Simulation summary

compound, space group, system, method, remark, result
a 3-atom Mn cluster on Ti(0001), -, "lowest form found, unreacted with the surface", RPBE, the same calculation in r2SCAN+rVV10 missed its lab check; rests on an intact structure that is metastable against reacting with the surface; the slab's magnetism may be an artefact; its magnetic state differs between methods, "cluster binding energy per atom vs. separated adatoms on the surface (positive = bound) 0.17 eV; energy required to detach a single atom from the cluster onto the bare surface as an isolated adatom 0.31 eV; E_bind per atom, free-atom reference (positive = stable) 2.96 eV"
"free-standing ZnO(110) film, zinc blende (F-43m), 10 cation layers", -, "Miller indices referred to a 4.5 × 4.5 × 4.5 Å cell, 2×2 surface cell, 6 H2O adsorbed per 58 Å² cell on each surface", r2SCAN+rVV10, not checked against measurements, "average M–OH bond length for surface OH coordinated to 1 cation 1.93 angstrom; mean QTAIM charge of surface OH with 1 nearest-neighbour cation -0.69 e; mean d(M–OH) for surface OH bonded to 2 cations 2.10 angstrom; avg. OH Bader charge (at the surface, bound to 2 cations) -0.68 e; mean d(M–OH) for surface OH bonded to 3 cations 2.04 angstrom; avg. OH Bader charge (at the surface, bound to 3 cations) -0.65 e"
rutile SnO2, -, "Ir replacing Sn, charge +1, spin 1, about D2h symmetry, nucleus: Sn with 6 O at 2.06 to 2.12 Å, 3.73 Å from the atom with the most spin, mean of 4 alike", r2SCAN on HSE06 geometries, -, Voronoi spin population of the atom -0.001 electrons
pristine Al(111), -, "C atom (in C5H7O2; bonded to H and 2 C) of the adsorbed product of the step Cu(acac)2 → Cu(acac)* + acac*, coverage = 0.91/nm2", r2SCAN ΔSCF on r2SCAN+rVV10 geometries, not checked against measurements; the product may have lower forms, "C 1s BE shift from C with 4 bonded H neighbors in CH4 vapor (WF of the adsorbate-free surface added) -2.39 eV; carbon 1s chemical shift (initial-state part, relative to carbon bonded to 4 H in CH4 vapour, after adding the work function of the surface without adsorbates) 1.44 eV; final-state (FS) term of the C 1s CLS (ref. C bound to 4 H in CH4 gas, adsorbate-free surface WF added) -3.83 eV"
(01-12) surface of α-AlF3 at its hexacoordinate site, -, "reaction Al* + 3 F* + CH4(g) → Al vacancy + AlF2(CH3)(g) + HF(g) at a top Al atom (originally bonded to 6 F), 1.92 nm² supercell", RPBE//r2SCAN+rVV10, r2SCAN+rVV10 missed its lab check on which materials etch, "overall reaction energy, normalised to the number of atoms removed 4.95 eV"
a regular Si-Si bond with added OH near the interface of Si4O5N2 on Si(001), -, 1.0 Å into the Si from interface 1, HSE06, one site in one model; a lower structure may be missing; the defect moves or rebonds away from this site; not checked against measurements, "passivation energy relative to a free OH radical (positive for binding), E_F at the conduction-band edge of Si 3.60 eV"
gas-phase dissociative electron attachment e⁻ + Sc(NMe2)2(OH) → Sc(NMe2)(OH)⁻ + NMe2, -, -, PBE0-D3(BJ)//ωB97X-D3(BJ), not checked against measurements, thermochemical onset at 0 K 3.01 eV
amorphous Ga-Zn-O with Ga:Zn = 1:1, -, "O atom (bonded to 1 Ga and 2 Zn; 2.93 Å from the defect) at an O vacancy holding one H (charge +1; as H on metal; the missing O was bonded to 2 Ga and 1 Zn; nearest metals Zn at 1.9 Å, Ga at 2.0 Å, Ga at 3.1 Å, Zn at 3.3 Å and Zn at 3.5 Å)", HSE06 on r2SCAN geometries, such values missed their lab check; a learned potential made the glass, ¹⁷O QCC (C_Q) 5.73 MHz
ZrSiO4, #141, "N replacing O adjacent to a missing O atom, charge 0, spin 1/2, about Cs symmetry, nucleus: N with 1 Si at 1.64 Å and 2 Zr at 2.11 to 2.12 Å, part of the defect, 1.64 Å from the atom with the most spin", HSE06, this charge is never the stable one, atomic p spin population ρ_p (PAW sphere) 0.076 electrons
amorphous InGaZnO_x (In/Ga/Zn molar ratio 5/1/6), -, "O atom (bonded to 1 Ga and 2 Zn; 3.09 Å from the defect) at an O vacancy holding one H (charge -1; as H on metal; the missing O was bonded to 3 In and 1 Ga; nearest metals In at 2.2 Å, In at 2.6 Å, Ga at 2.7 Å, In at 2.8 Å and In at 3.3 Å)", HSE06 on r2SCAN geometries, "such values missed their lab check; a learned potential made the glass; it may ionize in a larger cell; metals trap two of the electrons, and in HSE06 such forms are almost never as stable as charge +1", ¹⁷O QCC (C_Q) 6.13 MHz
VSi2, #180, "randomly placed Si vacancies, 5.8 per 100 lattice sites, i.e. 9% of the Si sublattice, ferromagnetic initialization", PBEsol, -, N(E_F) 0.52 states/(eV atom)
bare Cu2O(111), -, "surface O atom (bonded to Cu, and to C and Al of the adsorbate; 1.1 Å above the adsorbate-free surface's top heavy atom) beside reacted AlMe2Cl (split into CH3AlCl (on Cu and O) and CH3O (with O from the slab, with no bond to the surface)), coverage 0.81 per nm²", HSE06 ΔSCF on r2SCAN+rVV10 geometries, "its lab check passed, but had no case like this; another termination may be more stable; the surface is metastable, as it has a lower form; other products may be lower", "O 1s BE (vs. E_vac of the adsorbate-free surface, one-point calibration to experiment) 537.56 eV; O 1s core-level shift with respect to the substrate line 1.88 eV"